Computed values

Calculations on PdAu3N (Pm-3m) with DFT (r2SCAN) yield a resistivity ρ at 300 K of 64 micro-ohm cm. With DFT (PBEsol), we obtain for Ti3Ru4Cu (No. 47) a resistivity ρ at 300 K of 27 micro-ohm cm. With DFT (r2SCAN), we obtain for Hf3RuIn2 (No. 123) a resistivity ρ at 300 K of 94 micro-ohm cm. Calculations on NbW3 (No. 131) with DFT (PBEsol) yield a resistivity ρ at 300 K of 28 micro-ohm cm. With DFT (r2SCAN), we obtain for NbTiMo4 (P3m1) a resistivity ρ at 300 K of 10 micro-ohm cm. Calculations on Ti2CoAl8 (No. 123) (lattice parameters set to Zr2CoAl8 values) with DFT (PBEsol) yield a resistivity ρ at 300 K of 23 micro-ohm cm. With DFT (PBEsol), we obtain for RuCu3 (Pm-3m) a resistivity ρ at 300 K of 25 micro-ohm cm. Calculations on ordered Nb2Ge0.5Si0.5N (No. 187) with DFT (PBEsol) yield a resistivity ρ at 300 K of 28 micro-ohm cm. Calculations on TaTi2N3 (No. 38) with DFT (PBEsol) yield a resistivity ρ at 300 K of 44 micro-ohm cm. With DFT (r2SCAN), we obtain for MgPdZn (No. 38) a resistivity ρ at 300 K of 8 micro-ohm cm. With DFT (r2SCAN), we obtain for RhCu2Zn4 (I4/mmm) a resistivity ρ at 300 K of 20 micro-ohm cm. With DFT (PBEsol), we obtain for WRuIr2 (No. 38) a resistivity ρ at 300 K of 12 micro-ohm cm.